| Compound | Functional | Remark | Density d [g cm⁻³] |
|---|---|---|---|
| glassy Sn$_{0.47}$In$_{0.44}$W$_{0.09}$O$_{1.87}$ | r2SCAN+rVV10 | a learned potential made the glass | 6.73 |